Calculated properties

a-InGaZnO4 (low density, 5.53 g/cc), O atom (bonded to 1 In, 1 Ga and 1 Zn; 2.64 Å from the defect) at an O vacancy (charge +2; the missing O was bonded to 2 In, 1 Ga and 1 Zn; nearest metals Ga at 2.0 Å, Zn at 2.0 Å, In at 2.2 Å, In at 2.7 Å and In at 2.8 Å) by r²SCAN (remark: not checked against measurements; a learned potential made the glass; without the cell's charged background, about 0.2 eV higher per unit of positive charge; with the core hole its sign may differ) → initial-state O 1s binding-energy shift (relative to its element's mean in the defect-free film) 0.46 eV, initial-state O 1s binding-energy shift (relative to the same atom without the defect) 0.15 eV